{"compound": "Ge4Se3S", "space_group": "P-1, #2", "system": "molybdenum dopant on a germanium site (MoGe), an ordered alloy, on the 2i site with 1 S + 2 Se neighbours at a mean 2.53 Å", "method": "DD-RSH-CAM", "emission FWHM at 300 K for hole capture in charge state 0 [eV]": 0.28}
{"compound": "germanium dangling bond with three silicon neighbors near the interface between SiO2 and relaxed Si0.75Ge0.25(001)", "system": "0.5 Å into the Si0.75Ge0.25 from interface 2, total charge 0, reaction: Ge• + HF → Ge-F + H", "method": "r2SCAN", "remark": "one path at one site in one model; the released atom ends up bonded, not free; not checked against measurements", "activation energy of the forward reaction [eV]": 1.26}
{"compound": "oxygen vacancy with added chlorine near the interface between HfO2 and (001) silicon", "system": "0.3 Å into the amorphous HfO2 from interface 1, the upper (001) face of Si against HfO2", "method": "r2SCAN", "remark": "one site in one model; one charge is only metastable; the defect moves or rebonds away from this site; includes a wider rearrangement of the stack; the same calculation in HSE06 missed its lab check", "thermodynamic charge-state transition energy (+1/-1) from the top of the silicon valence band [eV]": 1.13}
{"compound": "bare β-Si3N4(10-10)", "system": "etch step CH2F2(g) → CH2F (on 1 N) + F (on 1 Si), with the surface's N-Si parted (CH2F2 breaking its C-F bond), 1.32 nm² cell", "method": "r²SCAN+rVV10", "remark": "so low a frequency is only rough", "lower-bound value of the transition structure's imaginary frequency [cm^-1]": 65}
{"compound": "surface-hydroxylated alpha-Al2O3(0001) with bridged OH groups at an areal density of 15.3 nm⁻²", "system": "ordered monolayer of the aminosilane C16H34F3NSi (O-H* + R-SiMe2(NMe2) → O-SiMe2R* + HNMe2, R = 12,12,12-trifluorododecyl), 2.56 molecules per nm², 2 per cell", "method": "rev-vdW-DF2", "remark": "this kind of calculation missed its lab check; such changes were mostly too negative", "coating-induced vacuum level shift without band bending [eV]": 1.74}
{"compound": "first transition state in water for Si-N bond scission in the SiN cluster model Si(NH2)3-NH2 by H3PO4 in combination with H3O⁺", "system": "3 further explicit waters, etchant at 1 mol/L, its parts already together, associative path; at this point: Si-O forms", "method": "B3LYP-D4/C-PCM", "magnitude of the unstable-mode frequency [cm^-1]": 110, "Si···O distance for the bond being formed [Å]": 2.991, "angle of the bond being formed to the leaving-group bond [deg]": 70}
{"compound": "the product complex of the gas-phase ligand exchange PtF6 + TiCl4 → PtClF5 + TiCl3F", "system": "triplet", "method": "PW6B95-D3(BJ)//ωB97X-D3(BJ)", "remark": "not checked against measurements; strong spin-orbit coupling is left out", "ΔH(298 K) relative to separated reactants [kJ mol⁻¹]": -233.1}
{"compound": "monoclinic HfO2", "system": "hydrogen–lanthanum defect pair (H_i–La_Hf), charge -2", "method": "r2SCAN", "remark": "such values missed their lab check, which had only other elements; the frozen core may make Hf's shifts 10 to 20% too large", "initial-state ΔBE(Hf 4f) vs. defect-free crystal (single atom at r = 2.7 Å from defect center) [eV]": -0.55, "initial-state ΔBE(Hf 4f) vs. defect-free crystal (single atom at r = 3.0 Å from defect center) [eV]": -0.41}
{"compound": "CH3CCH adsorbed on the Rh (100) facet", "method": "optB88-vdW//rev-vdW-DF2", "remark": "the same calculation in rev-vdW-DF2 missed its lab check", "energy of adsorption (negative = exothermic) [eV]": -3.17, "formation energy relative to CH4(g) and H2(g) [eV]": 1.59}
{"compound": "O interstitial near the amorphous HfO2/amorphous InGaZnO4 interface", "system": "3.8 Å into the amorphous HfO2 from interface 1, bonded to 3 Hf at charge +2, bonded to 1 Ga + 2 Hf + 1 In at charge -2", "method": "HSE06", "remark": "one site in one model; the defect moves or rebonds away from this site; its depth differs with its charge; this method missed its lab check; includes rebonding", "ΔQ (0/-2) [amu^½ Å]": 32.0}
{"compound": "AlH(N(CH3)2)2* on Al/Ru-terminated RuAl(110)", "method": "optB88-vdW//rev-vdW-DF2", "remark": "the same calculation in rev-vdW-DF2 missed its lab check on binding energies", "ΔG of adsorption at 200 °C and a pressure of 10 Pa, harmonic adsorbate model [eV]": -1.93, "ΔG of adsorption at 300 °C and a pressure of 10 Pa, harmonic adsorbate model [eV]": -1.62, "ΔG of adsorption at 400 °C and a pressure of 10 Pa, harmonic adsorbate model [eV]": -1.31}
{"compound": "OH⁻-induced splitting of the Si–Si linkage in SiF3-SiH3 (a molecular model of silicon) in water with N(CH3)4⁺ present", "system": "3 further explicit waters, etchant at 1 mol/L, its parts already together, associative path", "method": "LC-ωPBE-D3(BJ)/SMD//B3LYP-D4", "remark": "this method missed its lab check; the change with temperature is unreliable", "log10(k_Eyring/s⁻¹) per bond at 80 °C with 1 mol/L pre-associated etchant": -1.1}
{"compound": "V_OH defect (one H inside an O vacancy) in a-In-Ga-Zn-O with In:Ga:Zn = 4:2:3", "system": "mean over sites", "method": "HISS + transition-state theory with r²SCAN prefactors", "remark": "a learned potential made the glass; not checked against measurements; in r2SCAN it would probably ionise first at some sites", "log10 of the hop rate (s⁻¹) for the lowest-barrier H jump between metal atoms, charge state +1, 100 °C": -11.1, "log10 of the hop rate (s⁻¹) for the lowest-barrier H jump between metal atoms, charge state +1, 250 °C": -4.1, "log10 of the hop rate (s⁻¹) for the lowest-barrier H jump between metal atoms, charge state +1, 400 °C": -0.3}
{"compound": "monoclinic ZrO2", "space_group": "P21/c", "system": "Ga on Zr's site next to Ge on Zr's site, charge 0, spin 1/2, about C1 symmetry, nucleus: O with 1 Ge at 1.88 Å and 1 Zr at 2.37 Å, with the most spin", "method": "PBEsol on HSE06 geometries", "remark": "a lower, rearranged state exists", "isotropic hyperfine interaction with the oxygen-17 nucleus [MHz]": -48.2, "¹⁷O anisotropic HFCC A_aniso (A∥ = A_iso + 2A_aniso) [MHz]": -76.9, "¹⁷O C_Q [MHz]": 8.62, "∫(ρ↑ − ρ↓) dV over the atom's Voronoi cell [electrons]": 0.507}
{"compound": "Ni45Al30O25 as a non-crystalline solid", "system": "melt-quenched, begun with parallel moments, atoms at rest, two spin channels in parallel", "method": "PBEsol + Kubo-Greenwood", "remark": "this method missed its lab check on glasses; spin mixing could raise it; its elements have begun to separate, so it may depend on the cell's size; a learned potential made the glass", "zero-temperature resistivity [micro-ohm cm]": 227}
{"compound": "clean Si(001)-2×1", "system": "reaction GeH3SiH3(g) → GeH2SiH3* + H* (dissociative adsorption) at neighbouring atoms of two dimers in one row (bare Si and bare Si), 2.36 nm² cell", "method": "RPBE//r²SCAN+rVV10", "remark": "r2SCAN+rVV10 missed its lab check on barriers", "intrinsic activation energy (adsorbed state to transition state) [eV]": 0.21, "transition-state energy relative to the separated reactants [eV]": 0.27, "reverse barrier height [eV]": 1.77, "largest energy rise from any state to any later state along the reaction coordinate [eV]": 0.27}
{"compound": "non-crystalline Ga-Zn oxide of metal composition Ga:Zn = 5:1", "system": "O atom (bonded to 2 Ga; 2.53 Å from the defect) at an O vacancy (charge 0; the missing O was bonded to 3 Ga; nearest metals Ga at 1.6 Å, Ga at 1.6 Å, Ga at 2.9 Å, Zn at 3.7 Å and Ga at 3.7 Å)", "method": "r2SCAN", "remark": "not checked against measurements; a learned potential made the glass; with the core hole its sign may differ", "initial-state oxygen 1s core-electron binding energy minus its mean value in the film without defects [eV]": -1.39, "ΔE_B(O 1s, initial state) with respect to the same site in the defect-free cell [eV]": -0.41}
{"compound": "1T-HfS2", "space_group": "P-3m1", "system": "Br on S's site, with the pure elements as reservoirs", "method": "rev-vdW-DF2 with HSE06 band edges", "remark": "not checked against measurements", "defect formation enthalpy with the Fermi energy at midgap [eV]": -0.12, "favored charge state for the Fermi level at the gap center [e]": 1}
{"compound": "VN", "space_group": "P-6m2, #187", "system": "manganese dopant on a nitrogen site (Mn_N), rich limits set by the pure elements or spontaneous vacancies, ignoring other compounds", "method": "optB86b-vdW on r²SCAN geometries", "remark": "not checked against measurements", "Mn impurity formation energy in the V-rich limit, referenced to bulk Mn [eV]": 4.33, "Mn impurity formation energy in the N-rich limit, referenced to bulk Mn [eV]": 7.07}
{"compound": "amorphous In-Zn oxide (In:Zn = 1:2)", "system": "O atom (bonded to 4 Zn; to 5 Zn without the defect; 3.21 Å from the defect) at interstitial H (charge -1; as a hydroxyl; nearest metals Zn at 2.2 Å, Zn at 2.2 Å, Zn at 2.6 Å, In at 2.7 Å and In at 2.9 Å)", "method": "r2SCAN", "remark": "not checked against measurements; a learned potential made the glass; it may ionize in a larger cell; metals trap two of the electrons, and in HSE06 such forms are almost never as stable as charge +1; without the cell's charged background, about 0.2 eV higher per unit of positive charge; with the core hole its sign may differ", "initial-state oxygen 1s core-electron binding energy minus its mean value in the film without defects [eV]": -0.43, "ΔE_B(O 1s, initial state) with respect to the same site in the defect-free cell [eV]": -0.42}
{"compound": "α-cristobalite SiO2(101) slab bearing 4.9 single silanols (≡Si-OH) per square nanometer of surface", "system": "band of the O-H stretch of hydrogen-bonded OH bonded to Hf and Si (one mode per cell) at the reacting site before the step O-HfCl3* + tBuOH → O-HfCl2(OtBu)* + HCl (earlier: HfCl4 binds at O-H and loses Cl as HCl), 1.6 nm² cell", "method": "rev-vdW-DF2", "remark": "such values missed their lab check in r2SCAN+rVV10", "harmonic vibrational frequency [cm^-1]": 3392}
{"compound": "non-crystalline In-Ga oxide of metal composition In:Ga = 1:2", "system": "O atom (bonded to 2 In and 2 Ga at 1.86 to 2.55 Å), defect-free, quenched sample 8", "method": "r²SCAN with semicore states", "remark": "such values missed their lab check; a learned potential made the glass", "¹⁷O C_Q [MHz]": 4.05}
{"compound": "NbC", "space_group": "Fm-3m, #225", "system": "nickel diffusion via vacancies, on C's site, paired with a vacancy of C", "method": "optB86b-vdW on r²SCAN geometries", "remark": "not checked against measurements", "solute–vacancy binding energy (positive = attractive) [eV]": -0.05}
{"compound": "InGaZnO4 quenched into the amorphous state at 3 K ps⁻¹", "system": "O atom (neighbours Ga at 1.95 Å (which has 4 O), In at 2.16 Å (5 O), In at 2.25 Å (5 O), In at 2.34 Å (6 O)), defect-free, quenched sample 7, 1 eV broadening, energy scale calibrated to ZnO's measured peak", "method": "LAK with a full core hole on r²SCAN geometries", "remark": "not checked against measurements; a learned potential made the glass", "O K-edge absorption cross section at the 1st of 2 peaks [Mb]": 1.54, "peak absorption cross section at the oxygen K edge (2nd peak out of 2) [Mb]": 0.62}
{"compound": "aqueous conversion of [La(C6H4O2)(OH)(H2O)4] (distorted pentagonal bipyramidal, singlet, ligand bound by 2 phenolic O) to [La(C6H4O2)(OH)(H2O)3] (trigonal prismatic, singlet, ligand bound by 2 phenolic O)", "system": "balanced by liquid water; ligand, in any protonation state: catecholate", "method": "LC-ωPBE-D3(BJ)/SMD//B3LYP-D4 with no outer waters", "remark": "not checked against measurements", "ΔG⦵ at 25 °C [kJ mol⁻¹]": -12.5}
{"compound": "an O vacancy with added N near the interface of amorphous Al2O3 on amorphous InGaZnO4", "system": "0.6 Å into the amorphous Al2O3 from interface 1", "method": "HISS", "remark": "one site in one model; a metastable level in HSE06; the passivant doesn't stay bonded at the defect; includes a wider rearrangement of the stack; an unsure charge correction; its depth differs with its charge; the same calculation in HSE06 missed its lab check", "defect level (+5/+4) above E_V of a-InGaZnO4 [eV]": 2.48}
{"compound": "dissociation of adsorbed SiH2Br2 to adsorbed SiH2Br and Br on Sc/Si-terminated ScSi(010) (unit cell with c < a < b)", "method": "harmonic transition-state theory on rev-vdW-DF2", "remark": "this method missed its lab check on barriers; it probably has a faster way to split; no saddle was found on the path", "log10 of the reaction probability per gas-surface collision at 300 °C": 0.0}
{"compound": "bare Ge(100), with buckled dimers (p(2×2))", "system": "Si atom (bonded to H and 3 C) of intact adsorbed SiHMe3, coverage 0.78 per nm²", "method": "HSE06 ΔSCF on r²SCAN+rVV10 geometries", "remark": "not checked against measurements", "core-level Si 2p3/2 binding-energy shift (relative to Si bonded to H and 3 C in gaseous SiHMe3) [eV]": -0.35}
{"compound": "coherent epitaxial Si0.5Ge0.5 film on Si(001)", "system": "Ge atom (bonded to 1 H at 1.68 Å and 3 Si at 2.36 to 2.38 Å; bonded to the added H; 7.5 Å into the Si0.5Ge0.5 from the other interface) at interstitial H (charge +1; 8.3 Å into the Si0.5Ge0.5 from the interface) in a stack", "method": "HSE06 ΔSCF", "remark": "atoms' shifts narrowly missed their lab check; one small model of the interface", "Ge 2p core-level shift (CLS) referenced to the same atom in the defect-free cell [eV]": 1.00}
{"compound": "amorphous Si2N2O surface bearing 1.7 NH2 groups, 3.4 OH groups and 3.4 NH groups per square nanometer", "system": "etch step (*N)(*O)2Si(OH) + H2O(g) → (*O)2Si(OH)2 + *NH (H2O breaking the Si-N back bond), at the Si that starts bonded to O at 1.62, O at 1.63, O at 1.63 and N at 1.71 Å, whose 1.71 Å bond breaks, 1.18 nm² cell", "method": "HSE06-D3(BJ)//r²SCAN+rVV10", "remark": "its edge-sharing tetrahedra may be unusually reactive; one patch of a glass that a learned potential made; one site of one small amorphous model; the surface is metastable, as it has a lower form", "theoretical bandgap of the thin slab with surface states in the adsorbed-product configuration [eV]": 5.11}
{"compound": "non-crystalline Ga-Zn oxide of metal composition Ga:Zn = 2:1", "system": "O atom (bonded to 3 Ga; 3.08 Å from the defect) at an O vacancy (charge +2; the missing O was bonded to 2 Ga and 1 Zn; nearest metals Zn at 1.8 Å, Ga at 2.1 Å, Ga at 2.6 Å, Zn at 3.0 Å and Ga at 3.3 Å)", "method": "r2SCAN", "remark": "not checked against measurements; a learned potential made the glass; without the cell's charged background, about 0.2 eV higher per unit of positive charge; with the core hole its sign may differ", "initial-state oxygen 1s core-electron binding energy minus its mean value in the film without defects [eV]": 0.26, "ΔE_B(O 1s, initial state) with respect to the same site in the defect-free cell [eV]": -0.06}
{"compound": "interstitial molecular O2 in amorphous In-Ga-Zn-O with In:Ga:Zn of 1:4:1", "system": "mean over sites beside voids", "method": "r2SCAN", "remark": "a learned potential made the glass; not checked against measurements, and a related check on crystals missed", "E_c − ε(2−/0) [eV]": 0.56, "E_c − ε(−/0) [eV]": 0.58, "E_c − ε(2−/−) [eV]": 0.53}